Calculated properties

According to DFT (PBEsol), V3W2 in Fmmm has a volume of 14 Å³ per atom.

According to DFT (r2SCAN), CdMg2SeTe2 in C222, no. 21 has a hole effective mass (harmonic mean over directions) of 0.459 m_0.

At the PET-OMat-S (machine-learned potential) level, MnFe2 in Cmcm, no. 63 (+2.4% equibiaxial strain in (100)) shows a lowest Γ-point phonon frequency excluding acoustic modes (imaginary reported as negative) of 127.0 1/cm.

According to MACE-MPA-0 (machine-learned potential), PdNi2InSb in P3m1, no. 156 has an arithmetic mean of the Voigt and Reuss shear moduli of 40.98 GPa, an aggregate Young's modulus Y (VRH) of 109.4 GPa, a second-order elastic constant C11 of 173.0 GPa, a second-order elastic constant C12 of 114.2 GPa, a second-order elastic constant C13 of 61.49 GPa and a second-order elastic constant C33 of 180.8 GPa.

At the DFT (PBEsol) level, ZrWSi in Fmmm (remark: without LO-TO splitting) shows a highest-frequency Γ mode without LO–TO splitting of 444 1/cm.

According to SevenNet-l3i5 (machine-learned potential), LuHfN in P-6m2 (remark: without LO-TO splitting) has a highest-frequency Γ mode without LO–TO splitting of 418 1/cm.

According to MS-B86bl, IrPtSn4 in P4/mmm, no. 123 has a mean density of states in a window of roughly ±0.2 eV centred on E_F of 0.253 states/eV per atom.

Experimentally, AgI (wurtzite, P63mc) has a band gap of 2.8 eV (300 K). At the DD-RSH-CAM level, silver(I) iodide (AgI) in Cmme, no. 67 shows a calculated minimum vertical band gap of 4.045 eV.

At the PET-MAD-S 1.6 (machine-learned potential) level, Fr2RbBiH6 in Fm-3m, no. 225 shows an arithmetic mean of the Voigt and Reuss shear moduli of 10.41 GPa, an aggregate Young's modulus Y (VRH) of 26.10 GPa, a second-order elastic constant C11 of 35.00 GPa, a second-order elastic constant C12 of 9.01 GPa, a second-order elastic constant C44 of 8.96 GPa and an ω_max(Γ) of the simulation cell of 1276 1/cm.

At the r²SCAN+D3(BJ) level, MgAl2Se4 in R-3m, no. 166 shows a lowest Γ-point phonon frequency excluding acoustic modes (imaginary reported as negative) of 42.14 1/cm, a direction-averaged lattice contribution to the thermal conductivity at 300 K of 11.64 W/(m·K), a κ_L (⊥ c, 300 K) of 16.78 W/(m·K), a lattice thermal conductivity in the c direction at 300 K of 1.368 W/(m·K) and an isotopically pure lattice thermal conductivity κ_pure at 300 K, averaged over x, y and z of 12.46 W/(m·K).

At the optPBE-vdW level, SnHgSe2 in Pmmn (remark: doubtful) shows an extinction coefficient k at 589 nm of 3.187.

At the r²SCAN-L level, In4SiGeS2Te4 in Amm2, no. 38 shows a mean density of states in a window of roughly ±0.4 eV centred on E_F of 0.404 states/eV per atom.

According to v2-sregTM, ZnAl2Te4 in P-42m has a calculated minimum vertical band gap of 1.843 eV.

According to OFR2, Sc2AuGa3 in P3m1, no. 156 has a mean density of states in a window of roughly ±0.2 eV centred on E_F of 0.242 states/eV per atom.

At the AM05+SOC level, InAl2NSb2 in Imm2, no. 44 shows a mean density of states in a window of roughly ±0.2 eV centred on E_F of 0.082 states/eV per atom.

According to DFT (PBEsol), Al2ZrO5 in Cmcm, no. 63 has a lowest Γ-point phonon frequency excluding acoustic modes (imaginary reported as negative) of 68.89 1/cm, a mean clamped-ion dielectric constant of 3.705 and a polarization-averaged long-wavelength refractive index of 1.925.